Simulation summary

Q: What does r2SCAN meta-GGA give for InBi3Sb4O12 in No. 1 (remark: doubtful: the cell and its end members may not have kept one structure)?
A: The energy of mixing from BiSbO3 and InSbO3 in the Pna21 structure is 14.96 meV/atom.